Q: What does PBE give for Mg(HCO2)2 (I-42d)?
A: The density is 0.56 g cm⁻³, the decomposition energy ΔE_d (compound minus competing phases) is 175 meV/atom and the cohesion energy is 5.11 eV per atom.

Q: What does PBE give for Ni6Fe3Se4S4 (R3m)?
A: The density is 6.15 g cm⁻³, the decomposition energy ΔE_d (compound minus competing phases) is 14 meV/atom, the cohesion energy is 4.25 eV per atom and the density of states at the Fermi energy is 0.44 per eV per atom.